Computed values

LaAg5 (P6/mmm) was studied in r2SCAN, where its EFG V_zz (La) equals 8.21 ×10²¹ V/m², its La-site field-gradient asymmetry parameter equals 0.00, its size of the La NMR quadrupolar coupling C_Q equals 40.9 MHz and its highest-frequency La NQR line equals 8.77 MHz.
monoclinic Mn2PtSe6 (C2/m) was studied in r2SCAN+rVV10, where its EFG V_zz (Mn) equals 0.52 ×10²¹ V/m², its Mn-site field-gradient asymmetry parameter equals 0.03, its size of the Mn NMR quadrupolar coupling C_Q equals 4.15 MHz and its highest-frequency Mn NQR line equals 1.24 MHz.
In2Ga6Al (Cmmm) was studied in r2SCAN, where its EFG V_zz (In) equals -1.40 ×10²¹ V/m², its In-site field-gradient asymmetry parameter equals 0.55, its size of the In NMR quadrupolar coupling C_Q equals 26.1 MHz, its highest-frequency In NQR line equals 4.24 MHz, its EFG V_zz (Al) equals 1.04 ×10²¹ V/m² and its Al-site field-gradient asymmetry parameter equals 0.27.
monoclinic FeAu2InO6 (C2/c) was studied in r2SCAN+U, where its EFG V_zz (Fe) equals 7.29 ×10²¹ V/m², its Fe-site field-gradient asymmetry parameter equals 0.15, its EFG V_zz (In) equals 17.8 ×10²¹ V/m², its In-site field-gradient asymmetry parameter equals 0.43, its size of the In NMR quadrupolar coupling C_Q equals 332 MHz and its highest-frequency In NQR line equals 54.4 MHz.
Within r2SCAN+rVV10, rhombohedral KTlBa2I6 (R3) is found to have an EFG V_zz (K) of 0.42 ×10²¹ V/m², a K-site field-gradient asymmetry parameter of 0.00, a size of the K NMR quadrupolar coupling C_Q of 0.609 MHz, a highest-frequency K NQR line of 0.305 MHz, an EFG V_zz (Tl) of 2.38 ×10²¹ V/m² and a Tl-site field-gradient asymmetry parameter of 0.00.
Within r2SCAN+rVV10, triclinic C10H14B2Cl4N2O4Pd (P-1) is found to have an EFG V_zz (N) of 1.62 ×10²¹ V/m², a N-site field-gradient asymmetry parameter of 0.63, a size of the N NMR quadrupolar coupling C_Q of 0.798 MHz, a highest-frequency N NQR line of 0.724 MHz, an EFG V_zz (B) of 2.96 ×10²¹ V/m² and a B-site field-gradient asymmetry parameter of 0.20.
orthorhombic Ca2HfS4 (Cmmm) was studied in r2SCAN, where its EFG V_zz (Ca) equals -1.13 ×10²¹ V/m², its Ca-site field-gradient asymmetry parameter equals 0.32, its size of the Ca NMR quadrupolar coupling C_Q equals 1.12 MHz, its highest-frequency Ca NQR line equals 0.237 MHz, its EFG V_zz (Hf) equals 6.09 ×10²¹ V/m² and its Hf-site field-gradient asymmetry parameter equals 0.85.
monoclinic TlMnH2Cl8 (C2/m) was studied in r2SCAN+U+rVV10, where its EFG V_zz (H) equals 1.34 ×10²¹ V/m², its H-site field-gradient asymmetry parameter equals 0.11, its size of the H NMR quadrupolar coupling C_Q equals 0.093 MHz and its highest-frequency H NQR line equals 0.072 MHz.